First-principles data

PBEsol ΔSCF on r2SCAN geometries gives the O–O complex (O_i–O_N) in β-silicon nitride (charge -3, on the N site with 3 Si at 1.73 to 1.74 Å, atom: Si with 2 O at 1.76 to 1.78 Å, 3 N at 1.84 to 2.02 Å and 1 Si at 2.34 Å, 1.3 Å from the defect) (remark: such values missed their lab check; the frozen core may make Si's shifts 10 to 20% too large) a Si 2p binding energy shift with respect to the pristine bulk of -2.44 eV. r2SCAN with HSE06 band edges predicts that interstitial B in 4H-SiC (P63mc) (remark: a lower state may be missing; the host's gap may be too narrow) has a (+2/+1) CTL above the VBM of 1.56 eV, a (+2/+1) CTL below the CBM of 1.58 eV, a (+1/−1) CTL above the VBM of 2.65 eV and a (+1/−1) CTL below the CBM of 0.49 eV.